tetragonal NaCuSe in P4/nmm by DFT-PBEsol → calculated energy separation between the highest filled and lowest empty states 0.022 eV
trigonal MnPtTe2 in P-3m1, (10-10)-oriented surface, 14.8 Å thin film by DFT-PBE → D(E) averaged from about 0.2 eV below to about 0.2 eV above EF 0.502 states/eV per atom, spin polarization near the Fermi level -1.61 %, largest atomic spin magnetic moment 4.158 μ_B